Q: What does transition-state theory on ωB97M-V//r2SCAN+rVV10 give for the reaction O-H* + HfCl4 → O-HfCl3* + HCl at a full inhibitor layer of phenylphosphonic acid (bound by PhPO3H2 + OH* → PC6H5O3* + H* + H2O; 3.3 per nm²), less one molecule per cell, on amorphous HfO2 with 6.7×10¹⁴ OH/cm² (1.19 nm² slab cell, gas phase at 10 Pa) (remark: not checked against measurements; from a constrained structure, not a true saddle; one patch of a glass that a learned potential made; the true top may be higher; with estimated vibrations)?
A: The log10(k/s⁻¹) from the adsorbed state at 250 °C is -0.1.

Q: What does transition-state theory on optB88-vdW//r2SCAN+rVV10 give for the reaction [C5HF6O2]* + HfCl4 → Cl* + [C5HF6O2]HfCl3* at a full inhibitor layer of hexafluoroacetylacetone (enol) (bound by Hhfac → C5HO2F6* + ½ H2; 2.7 per nm²) on clean copper (111) surface (1.48 nm² slab cell, gas phase at 10 Pa) (remark: not checked against measurements; a higher saddle may lie on the way; from a constrained structure, not a true saddle; the top may be a constrained point on the way into the layer; with estimated vibrations)?
A: The log10(k/s⁻¹) from the adsorbed state at 250 °C is 7.1 and the lg of the reactive collision probability at the surface at 250 °C is -5.5.

Q: What does transition-state theory on optB88-vdW//r2SCAN+rVV10 give for the reaction Ru(chd)(CO)3 → C9H7O3Ru* + H* (by C-H scission, on the surface's metal atoms; Ru(chd)(CO)3 = tricarbonyl(1,3-cyclohexadiene)ruthenium) at a full inhibitor layer of aniline (bound by aniline → C6H6N* + ½ H2; 4.5 per nm²), less one molecule per cell, on bare TiN(100) surface (1.78 nm² slab cell, gas phase at 10 Pa) (remark: not checked against measurements; from a constrained structure, not a true saddle; with estimated vibrations)?
A: The log10(k/s⁻¹) from the adsorbed state at 250 °C is -8.6.

Q: What does transition-state theory on optB88-vdW//r2SCAN+rVV10 give for the reaction O-H* + Ru(EtCp)(dmpd) → O-Ru(EtCp)* + Hdmpd (Ru(EtCp)(dmpd) = (2,4-dimethylpentadienyl)(ethylcyclopentadienyl)ruthenium) at a full inhibitor layer of bis(dimethylamino)dimethylsilane (bound by SiMe2(NMe2)2 + H* → SiC4H12N* + C2H7N; 0.7 per nm²) on model SiOCH: methylated a-SiO2, 2.8 Si-CH3 nm⁻², 1.4 OH nm⁻² (1.45 nm² slab cell, gas phase at 10 Pa) (remark: not checked against measurements; a spectator ligand has slipped on or left its metal; from a constrained structure, not a true saddle; one patch of a glass that a learned potential made; the slab may have a lower form; the top may be a constrained point on the way into the layer; with estimated vibrations)?
A: The log10(k/s⁻¹) from the adsorbed state at 250 °C is -1.9 and the log10(k_−1/s⁻¹) for the reverse step at 250 °C is 5.5.